DFT results

rock salt scandium(III) nitride (001), film thickness 15.7 Å / PBE / work function 3.56 eV
ordered SrHf₀.₅Zr₀.₅O₃ (I4/m), lanthanum dopant on a strontium site (La_Sr), 1/6 substitution / PBEsol / lattice constant a 5.720 Å / lattice constant c 8.310 Å / mean distance from the doped site to its 8 nearest neighbours 2.679 Å / change in volume per atom 0.024 %
ordered Zr₀.₅Ti₀.₅O₂ (Pmn2₁) / rigid-ion Morse (force field) / volume 19.3 Å³/atom
ScYO3 (R32) / MACE-MPA-0+D3(BJ) (machine-learned potential) / volume 13.2 Å³/atom
Na2TaNbO6 (R3) / HSE06@PBE / calculated band gap 6.22 eV
Zr₂O₂TeS (P2₁) / MACE-MPA-0 (machine-learned potential) / volume 16.8 Å³/atom
Y₃Sc₂AlN₆ (P3m1), neutral missing nitrogen atom (v_N) (site 5 of 6), pure-element reservoirs, 36-atom supercell / MACE-MPA-0 (machine-learned potential) / formation energy 3.02 eV
GaBSb₂ (112̄0) (P3m1), film thickness 7.9 Å / PBEsol / surface energy 0.43 J/m2
NbSnS2 (P63/mmc), Mn substituting for Sn, 1 in 8 / SevenNet-l3i5 (machine-learned potential) / substitution energy 0.93 eV
ZnFeTe₂ (112̄0) (P3̄m1), film thickness 4.2 Å / PBE (remark: doubtful) / density of states within about 0.2 eV of the Fermi level 1.193 states/eV per atom
Sc₄COCl₄, nanosheet / r²SCAN / density of states within about 0.4 eV of the Fermi level 0.266 states/eV per atom
nickel trialuminide (010) (C2/m), film thickness 8.3 Å / rev-vdW-DF2 / density of states within about 0.2 eV of the Fermi level 0.409 states/eV per atom
ordered Cd₀.₅Hg₀.₅Te (P3m1), neutral missing cadmium atom (v_Cd), periodic cell with 36 atoms / PBEsol / mean outward shift of the defect site's first shell of neighbours -0.295 Å / largest shift of a host atom 0.322 Å
ordered SnS₁.₅Se₀.₅ (Pmc2₁), nanosheet, N = 2 layers / revPBE+D3(BJ) (remark: doubtful) / ionization potential 6.48 eV
MoSeTe, neutral tellurium-on-selenium antisite (Te_Se) (site 1 of 2) in a sheet, periodic cell with 36 atoms / r²SCAN / height between the outermost atoms 3.935 Å / mean outward shift of the defect site's first shell of neighbours 0.025 Å / largest shift of a host atom 0.070 Å
ordered GeS₀.₂₅Se₀.₅Te₀.₂₅ (Pm), neutral missing tellurium atom (v_Te), pure-element reservoirs, 32-atom supercell / PET-OMat-S (machine-learned potential) (remark: doubtful: it includes the strain energy of another functional's geometry) / formation energy 1.43 eV
Li3Al2GaO6 (C2/m), (010) surface, 8.5 Å film / PBEsol / ionization potential 6.07 eV
elemental iron (I4/mmm), neutral vacancy (v_Fe), 32-atom supercell at -1% (001) epitaxial strain / PBE / mean outward shift of the defect site's first shell of neighbours -0.022 Å / largest shift of a host atom 0.057 Å
ordered Hf₀.₇₅Zr₀.₂₅O₂ (I4̄2m), neutral missing oxygen atom (v_O) (next to 2 Hf), periodic cell with 24 atoms / BLYP / calculated widest gap near the Fermi level 2.437 eV / calculated gap between filled and empty levels 1.143 eV
magnesium titanium trioxide, arsenic dopant on an oxygen site (As_O) in a sheet, 1/18 substitution / PBEsol (remark: doubtful) / electron affinity 3.21 eV
disilicon dinitride oxide (110) (Cmc2₁), film thickness 4.7 Å / LDA / electron affinity 3.68 eV
PtNi₃Ge₂Si₂ (Amm2), aluminum dopant on a nickel site (Al_Ni) (10-fold site), 1/12 substitution / PBE / substitution energy 1.71 eV
MgTaNbO₆ (100) (P4̄2₁m), film thickness 9.5 Å / HSE06@PBE / ionization potential 9.22 eV
BeNi (110) (Pm3̄m), film thickness 7.3 Å / r²SCAN / calculated band gap 0.00 eV
ordered Cs₃OI₀.₅Cl₀.₅ (112̄0) (P6̄m2), film thickness 16.2 Å / LDA / ionization potential 2.42 eV
ordered MgSbSe₁.₅S₁.₅, nanosheet / PW91 / calculated band gap 1.07 eV
MgVPBr (P4/mmm), neutral missing phosphorus atom (Va_P), periodic cell with 32 atoms / PBE / net spin moment of the cell 0.001 μB / largest spin moment on one atom 2.620 μB
MgTa2O6 (P42/mnm), (001) surface, 13.8 Å film / PBE / ionization potential 7.61 eV
CaHfIrZn (F4̄3m), neutral iridium-on-zinc antisite (Ir_Zn), pure-element reservoirs, 32-atom supercell / PBEsol / formation energy -1.05 eV
ordered ZnS₀.₇₅Se₀.₂₅ (P3m1) / PBE+D3 / calculated widest gap near the Fermi level 1.834 eV / calculated gap between filled and empty levels 1.834 eV
zinc blende boron monophosphide / GLLB-SC / calculated band gap 1.85 eV [measured: band gap = 2.1 eV (zincblende, 300 K)]
ordered Zr₀.₅Ti₀.₅Sn₀.₅Si₀.₅O₄ (I4̄m2) / SevenNet-0 (machine-learned potential) / formation energy -2.48 eV/atom